DFT results

According to LDA, monoclinic (P21/c) HfO2 with Ba on 3.12% of the cation sites and compensating vacancies on 1.56% of the O sites (clamped to the polar phase's (111) plane at -2% biaxial strain, in its own lowest orientation, one quasi-random Hf31BaO63 cell) (remark: not checked against measurements; the monoclinic phase is strongly distorted) has a ⟨ε^S⟩, static relative permittivity of 25.0, a clamped out-of-plane static permittivity, long axis ≈55° and twofold axis ≈55° from the film normal, normal within its acute angle of 28.9, a direction-averaged optical permittivity of 4.97, a lowest principal static dielectric constant at constant strain of 19.7, an intermediate principal low-frequency dielectric constant at constant strain, ionic plus electronic of 22.1 and an ε_max^S (static, largest principal value) of 33.0. According to r²SCAN+rVV10, monoclinic (P21/c) Hf0.5Zr0.5O2 with Sr on 3.12% of the cation sites and compensating vacancies on 1.56% of the O sites (clamped to the polar phase's (111) plane at -1% biaxial strain, in its own lowest orientation, one quasi-random Zr16Hf15SrO63 cell) (remark: not checked against measurements; the monoclinic phase is strongly distorted) has a ⟨ε^S⟩, static relative permittivity of 26.6, a clamped out-of-plane static permittivity, long axis ≈55° and twofold axis ≈55° from the film normal, normal within its acute angle of 24.4, a direction-averaged optical permittivity of 4.68, a lowest principal static dielectric constant at constant strain of 17.1, an intermediate principal low-frequency dielectric constant at constant strain, ionic plus electronic of 24.1 and an ε_max^S (static, largest principal value) of 38.4. At the r²SCAN+rVV10 level, polar orthorhombic (Pca21) Hf0.5Zr0.5O2 ((001) film at -2% biaxial strain, one quasi-random Hf16Zr16O64 cell) (remark: not checked against measurements) shows a ⟨ε^S⟩, static relative permittivity of 21.3, a film k value (static, out-of-plane, fixed strain) of 22.9, a direction-averaged optical permittivity of 4.91, a static relative permittivity εr along the long axis a at constant strain of 18.7, a constant-strain static dielectric constant, b-axis component of 22.4 and an ε33^S (static, polar axis c) of 22.9. According to r²SCAN+rVV10 with PBEsol's Born charges and ε∞, perovskite-type GdScO3 (epitaxial (001) film at -1% misfit strain, P21/m symmetry, apc ≤ bpc, single-domain state at 0 K, strain held fixed) (remark: not checked against measurements) has an isotropic average of the static dielectric tensor of 24.0, a through-thickness static relative permittivity of 24.6, a static relative permittivity along the a axis of 21.5, an εb(0) of 26.0 and a c-axis static dielectric constant of 24.5. At the LDA level, monoclinic Hf0.5Zr0.5O2, space group P21/c, doped with lanthanum (6.25% of cation sites) and containing 1.56% compensating oxygen vacancies (on a (001) polar-phase template at +3% epitaxial strain, in its own energetically favored orientation, one Hf15Zr15La2O63 quasirandom configuration) (remark: not checked against measurements) shows a ⟨ε^S⟩, static relative permittivity of 19.6, a strain-clamped static permittivity along the film normal, with both the long axis and the twofold axis in the plane of the film of 21.9, a direction-averaged optical permittivity of 5.09, a lowest principal static dielectric constant at constant strain of 16.8, an intermediate principal low-frequency dielectric constant at constant strain, ionic plus electronic of 20.1 and an ε_max^S (static, largest principal value) of 21.9. According to GGA-PBEsol, tetragonal (P42/nmc) HfO2 with Ca on 6.25% of the cation sites and compensating vacancies on 3.12% of the O sites (stress-free, one quasi-random Hf30Ca2O62 cell) (remark: the same calculation in r2SCAN+rVV10 missed its lab check; the tetragonal cell is distorted, and is tetragonal only on average) has a ⟨ε^S⟩, static relative permittivity of 28.9, a lowest principal static dielectric constant at constant strain of 26.2, an intermediate principal low-frequency dielectric constant at constant strain, ionic plus electronic of 27.5 and an ε_max^S (static, largest principal value) of 32.8. At the GGA-PBEsol level, tetragonal P42/nmc ZrO2 with Sr substituting 3.12% of the cation sites and charge-compensating vacancies on 1.56% of the O sites (on a (001) polar-phase template at 0% epitaxial strain, in its own energetically favored orientation, one Zr31SrO63 quasirandom configuration) (remark: the same calculation in r2SCAN+rVV10 missed its lab check; the tetragonal cell is distorted, and is tetragonal only on average; functionals disagree widely) shows a ⟨ε^S⟩, static relative permittivity of 35.7, a strain-clamped static relative permittivity normal to the film, fourfold axis perpendicular to the film normal of 43.7, a lowest principal static dielectric constant at constant strain of 21.2, an intermediate principal low-frequency dielectric constant at constant strain, ionic plus electronic of 41.5 and an ε_max^S (static, largest principal value) of 44.6. At the r²SCAN+rVV10 with PBEsol's Born charges and ε∞ level, r-TiO2 (rutile phase) ((001) film clamped to the lattice of WO2, space group I-4, the ideal rutile cell's axes a ≤ b, single domain at 0 K and fixed strain) (remark: this method missed its lab check; undoped rutile TiO2 comes out much too soft) shows an isotropic average of the static dielectric tensor of 49.2, a through-thickness static relative permittivity of 73.5, a static relative permittivity along the a axis of 37.0, an εb(0) of 37.0 and a c-axis static dielectric constant of 73.5. At the GGA-PBEsol level, perovskite CaTiO3 with 1 Si for Ti in 8 formula units (stress-free, space group P-1, pseudocubic axes a ≤ b ≤ c, single domain at 0 K and fixed strain) (remark: the same calculation in r2SCAN+rVV10 missed its lab check; functionals disagree over twofold along one direction; r2SCAN+rVV10 overestimates undoped CaTiO3's permittivity) shows an isotropic average of the static dielectric tensor of 242, a static relative permittivity along the a axis of 198, an εb(0) of 232 and a c-axis static dielectric constant of 298. According to GGA-PBEsol, TiO2 anatase (film orientation: (112), biaxial strain: -2%, space group: C2/c, axes: ideal anatase cell with a ≤ b, single domain, fixed strain, 0 K) (remark: the same calculation in r2SCAN+rVV10 missed its lab check) has an isotropic average of the static dielectric tensor of 48.1, a through-thickness static relative permittivity of 59.7, a static relative permittivity along the a axis of 57.8, an εb(0) of 57.8 and a c-axis static dielectric constant of 28.6. According to r²SCAN+rVV10, ZrO2:La (Pca2₁, 6.25% cation-site substitution, 1.56% of O sites vacant for charge balance) ((001) film, -1% biaxial strain, one Zr30La2O63 SQS) (remark: not checked against measurements) has a ⟨ε^S⟩, static relative permittivity of 25.4, a film k value (static, out-of-plane, fixed strain) of 28.9, a direction-averaged optical permittivity of 5.02, a static relative permittivity εr along the long axis a at constant strain of 21.6, a constant-strain static dielectric constant, b-axis component of 25.8 and an ε33^S (static, polar axis c) of 28.9. According to GGA-PBEsol, ZrO2 in the tetragonal P42/nmc phase (lattice-matched to the polar phase's (101) plane under 0% biaxial strain, in its own preferred orientation by energy) (remark: the same calculation in r2SCAN+rVV10 missed its lab check) has a ⟨ε^S⟩, static relative permittivity of 50.6, a static permittivity normal to the film at fixed strain, with its fourfold axis at about 45° to the film's normal of 43.0, a lowest principal static dielectric constant at constant strain of 19.4, an intermediate principal low-frequency dielectric constant at constant strain, ionic plus electronic of 64.6 and an ε_max^S (static, largest principal value) of 67.9. At the GGA-PBEsol level, monoclinic HfO2, space group P21/c, doped with indium (6.25% of cation sites) and containing 1.56% compensating oxygen vacancies (on a (111) polar-phase template at -2% epitaxial strain, in its own energetically favored orientation, one Hf30In2O63 quasirandom configuration) (remark: not checked against measurements; the monoclinic phase is strongly distorted) shows a ⟨ε^S⟩, static relative permittivity of 20.9, a clamped out-of-plane static permittivity, long axis ≈55° and twofold axis ≈55° from the film normal, normal within its acute angle of 20.6, a direction-averaged optical permittivity of 4.92, a lowest principal static dielectric constant at constant strain of 15.3, an intermediate principal low-frequency dielectric constant at constant strain, ionic plus electronic of 20.7 and an ε_max^S (static, largest principal value) of 26.8. At the LDA level, monoclinic (P21/c) HfO2 with N on 3.12% of the anion sites and F on 3.12% of the anion sites (stress-free, Hf32O60N2F2 cell) shows a ⟨ε^S⟩, static relative permittivity of 17.3, a lowest principal static dielectric constant at constant strain of 14.5, an intermediate principal low-frequency dielectric constant at constant strain, ionic plus electronic of 18.1 and an ε_max^S (static, largest principal value) of 19.2. According to HSE, monoclinic P21/c-phase ZrO2 containing Ce on 12.5% of the cation sites, with the dopants filling one cation plane and then the adjacent one, normal to the polar phase's c axis (unstrained Zr28Ce4O64 supercell) has a ⟨ε^S⟩, static relative permittivity of 20.9, a lowest principal static dielectric constant at constant strain of 18.0, an intermediate principal low-frequency dielectric constant at constant strain, ionic plus electronic of 21.5 and an ε_max^S (static, largest principal value) of 23.2. According to LDA, monoclinic ZrO2, space group P21/c, doped with barium (6.25% of cation sites) and containing 3.12% compensating oxygen vacancies (zero stress, one Zr30Ba2O62 special quasirandom structure (SQS)) has a ⟨ε^S⟩, static relative permittivity of 19.9, a lowest principal static dielectric constant at constant strain of 16.5, an intermediate principal low-frequency dielectric constant at constant strain, ionic plus electronic of 21.3 and an ε_max^S (static, largest principal value) of 21.9. According to LDA, m-phase ZrO2 (P21/c) containing lanthanum at 6.25% and niobium at 6.25% of all cations (on a (001) polar-phase template at +2% epitaxial strain, in its own energetically favored orientation, one Zr28La2Nb2O64 quasirandom configuration) (remark: not checked against measurements) has a ⟨ε^S⟩, static relative permittivity of 21.3, a strain-clamped static permittivity along the film normal, with both the long axis and the twofold axis in the plane of the film of 24.5, a direction-averaged optical permittivity of 5.36, a lowest principal static dielectric constant at constant strain of 17.5, an intermediate principal low-frequency dielectric constant at constant strain, ionic plus electronic of 21.5 and an ε_max^S (static, largest principal value) of 24.8. According to GGA-PBEsol, tetragonal P42/nmc Hf0.5Zr0.5O2 with Sc substituting 6.25% of the cation sites and charge-compensating vacancies on 1.56% of the O sites (zero stress, one Hf15Zr15Sc2O63 special quasirandom structure (SQS)) (remark: the same calculation in r2SCAN+rVV10 missed its lab check; functionals disagree widely) has a ⟨ε^S⟩, static relative permittivity of 62.0, a lowest principal static dielectric constant at constant strain of 20.5, an intermediate principal low-frequency dielectric constant at constant strain, ionic plus electronic of 76.4 and an ε_max^S (static, largest principal value) of 89.0. At the GGA-PBEsol level, perovskite (SrTiO3)_4 containing 1 substitutional Zr at Ti positions ((001) epilayer lattice-locked to SrMoO3, P1 symmetry, pseudocubic axes ordered a ≤ b, one domain, strain held constant at 0 K) (remark: the same calculation in r2SCAN+rVV10 missed its lab check; for one orientation of the dopants; the cell is polar, so this may be a frozen ferroelectric's response; omits the quantum motion that keeps real SrTiO3 non-polar) shows an isotropic average of the static dielectric tensor of 69.8, a through-thickness static relative permittivity of 50.6, a static relative permittivity along the a axis of 76.5, an εb(0) of 82.3 and a c-axis static dielectric constant of 50.6. According to GGA-PBEsol, HfO2:N in the monoclinic P21/c phase, N on 3.12% of the anion sublattice, compensating V_O on 1.56% of sites (constrained to polar-phase (111) (ε_biaxial = +2%), own most stable orientation, Hf32O61N2 per cell) (remark: not checked against measurements) has a ⟨ε^S⟩, static relative permittivity of 19.2, a static κ normal to the film at fixed strain, with the long axis about 55° and the 2-fold axis about 55° off the film normal and the normal in the obtuse angle of 19.7, a direction-averaged optical permittivity of 5.18, a lowest principal static dielectric constant at constant strain of 16.1, an intermediate principal low-frequency dielectric constant at constant strain, ionic plus electronic of 20.3 and an ε_max^S (static, largest principal value) of 21.2. At the GGA-PBEsol level, anatase TiO2 with 1 Sn for Ti in 8 formula units ((101) film at -2% biaxial strain, space group Cm, the ideal anatase cell's axes, single domain at 0 K and fixed strain) (remark: the same calculation in r2SCAN+rVV10 missed its lab check) shows an isotropic average of the static dielectric tensor of 43.3, a through-thickness static relative permittivity of 66.8, a static relative permittivity along the a axis of 66.3, an εb(0) of 39.8 and a c-axis static dielectric constant of 23.8. According to LDA, 12.5 cat% Al-doped t-HfO2 (P42/nmc) with charge-compensating vacancies on 3.12% of the oxygen sites and dopants filling, one after another, neighboring cation layers normal to the polar-phase b axis (unstrained Hf28Al4O62 supercell) (remark: the same calculation in r2SCAN+rVV10 missed its lab check; the tetragonal cell is distorted, and is tetragonal only on average) has a ⟨ε^S⟩, static relative permittivity of 34.9, a lowest principal static dielectric constant at constant strain of 23.4, an intermediate principal low-frequency dielectric constant at constant strain, ionic plus electronic of 34.5 and an ε_max^S (static, largest principal value) of 46.9. At the r²SCAN+rVV10 level, polar orthorhombic (Pca21) HfO2 with Ce on 6.25% of the cation sites, with the dopants filling adjacent cation planes in turn, normal to the polar phase's b axis (stress-free, Hf30Ce2O64 cell) shows a ⟨ε^S⟩, static relative permittivity of 22.2, a static relative permittivity εr along the long axis a at constant strain of 19.7, a constant-strain static dielectric constant, b-axis component of 23.9 and an ε33^S (static, polar axis c) of 23.0. According to HSE, ZrO2 (polar orthorhombic, Pca2_1) co-doped with Al on 6.25% and Sc on 6.25% of cation sites, with charge-compensating vacancies on 3.12% of the O sublattice (zero stress, one Zr28Al2Sc2O62 special quasirandom structure (SQS)) (remark: the polar phase is strongly distorted; a more distorted form of the stress-free polar phase is lower; linear only in small fields) has a ⟨ε^S⟩, static relative permittivity of 30.7, a static relative permittivity εr along the long axis a at constant strain of 20.3, a constant-strain static dielectric constant, b-axis component of 28.1 and an ε33^S (static, polar axis c) of 43.6. According to LDA, the Ruddlesden–Popper (RP) compound Sr3Zr2O7 ((001) film at 0% biaxial strain, space group Cmc21, the ideal Ruddlesden-Popper cell's axes a ≤ b, single domain at 0 K and fixed strain) (remark: not checked against measurements) has an isotropic average of the static dielectric tensor of 25.5, a through-thickness static relative permittivity of 18.2, a static relative permittivity along the a axis of 29.1, an εb(0) of 29.1 and a c-axis static dielectric constant of 18.2. According to r²SCAN+rVV10, HfO2:Sr (Pca2₁, 3.12% cation-site substitution, 1.56% of O sites vacant for charge balance) ((111) film, -1% biaxial strain, one Hf31SrO63 SQS) (remark: not checked against measurements) has a ⟨ε^S⟩, static relative permittivity of 20.5, a film k value (static, out-of-plane, fixed strain) of 21.5, a direction-averaged optical permittivity of 4.69, a static relative permittivity εr along the long axis a at constant strain of 18.4, a constant-strain static dielectric constant, b-axis component of 21.4 and an ε33^S (static, polar axis c) of 21.5. According to r²SCAN, tetragonal P42/nmc Hf0.5Zr0.5O2 with Y substituting 6.25% of the cation sites and charge-compensating vacancies on 1.56% of the O sites (on a (111) polar-phase template at -1% epitaxial strain, in its own energetically favored orientation, one Hf15Zr15Y2O63 quasirandom configuration) (remark: the same calculation in r2SCAN+rVV10 missed its lab check; the tetragonal cell is distorted, and is tetragonal only on average) has a ⟨ε^S⟩, static relative permittivity of 33.7, a static permittivity normal to the film at fixed strain, with its fourfold axis at about 55° to the film's normal of 32.0, a lowest principal static dielectric constant at constant strain of 20.8, an intermediate principal low-frequency dielectric constant at constant strain, ionic plus electronic of 35.9 and an ε_max^S (static, largest principal value) of 44.5. At the r²SCAN+rVV10 level, monoclinic Hf0.25Zr0.75O2, space group P21/c, doped with calcium (3.12% of cation sites) and containing 1.56% compensating oxygen vacancies (zero stress, one Zr24Hf7CaO63 special quasirandom structure (SQS)) shows a ⟨ε^S⟩, static relative permittivity of 18.9, a lowest principal static dielectric constant at constant strain of 15.7, an intermediate principal low-frequency dielectric constant at constant strain, ionic plus electronic of 19.9 and an ε_max^S (static, largest principal value) of 21.3. At the LDA level, anatase TiO2 with 2 Sc for Ti and 2 Cl for O in 8 formula units (lowest arrangement found, stress-free, space group P1, the ideal anatase cell's axes a ≤ b, single domain at 0 K and fixed strain) (remark: the same calculation in r2SCAN+rVV10 missed its lab check) shows an isotropic average of the static dielectric tensor of 25.5, a static relative permittivity along the a axis of 32.2, an εb(0) of 33.4 and a c-axis static dielectric constant of 10.9. According to HSE, HfO2:(Y,Nb) in the polar Pca2₁ phase, on 12.5% and 12.5% of cation sites respectively (zero stress, one Hf24Y4Nb4O64 special quasirandom structure (SQS)) has a ⟨ε^S⟩, static relative permittivity of 24.1, a static relative permittivity εr along the long axis a at constant strain of 20.5, a constant-strain static dielectric constant, b-axis component of 26.2 and an ε33^S (static, polar axis c) of 25.8. At the r²SCAN+rVV10 level, Pca2₁ Hf0.25Zr0.75O2 with an uncompensated oxygen-vacancy concentration of 1.56% of the O sublattice (zero stress, one Zr24Hf8O63 special quasirandom structure (SQS)) (remark: not checked against measurements) shows a ⟨ε^S⟩, static relative permittivity of 24.0, a direction-averaged optical permittivity of 5.19, a static relative permittivity εr along the long axis a at constant strain of 20.9, a constant-strain static dielectric constant, b-axis component of 25.7 and an ε33^S (static, polar axis c) of 25.3. At the LDA level, polar orthorhombic (Pca21) ZrO2 with Sn on 3.12% of the cation sites and uncompensated vacancies on 1.56% of the O sites (stress-free, one quasi-random Zr31SnO63 cell) (remark: not checked against measurements) shows a ⟨ε^S⟩, static relative permittivity of 25.2, a direction-averaged optical permittivity of 5.61, a static relative permittivity εr along the long axis a at constant strain of 21.8, a constant-strain static dielectric constant, b-axis component of 26.9 and an ε33^S (static, polar axis c) of 26.9.